amorphous SiO2 with 2.1 OSiMe3 and 2.1 OH per nm², etch step (*O)3Si(OH) + HCl(g) → (*O)3SiCl + H2O(g) (HCl replacing OH), at the Si that starts bonded to O at 1.60, O at 1.61, O at 1.62 and O at 1.65 Å, whose 1.62 Å bond breaks, 1.45 nm² cell by rev-vdW-DF2//r²SCAN+rVV10 (remark: not checked against measurements; one patch of a glass that a learned potential made; one site of one small amorphous model) => adsorption energy ΔE_ads of the unreacted species (more negative = more strongly bound) -0.28 eV, E_rxn (non-interacting products minus non-interacting reactants) 0.36 eV, ΔE_rxn from isolated reactants to adsorbed products (before desorption) 0.46 eV, E_des of the gaseous product -0.11 eV
H-covered Ge(111), reaction GeH3SiH3(g) + H* → GeH3* + SiH4(g) (exchange with a surface group; the molecule's Ge atom gives one of its own H atoms to the leaving group, and takes the surface's) at a surface Ge atom, 1.25 nm² cell by ωB97M-V//r²SCAN+rVV10 (remark: not checked against measurements) => E_ads of the unreacted molecule (negative = bound) -0.28 eV, reaction energy with both reactants and products at infinite separation -0.47 eV, energy of reaction from isolated reactants to adsorbed products, before any product desorbs -0.64 eV, desorption energy of the volatile product 0.17 eV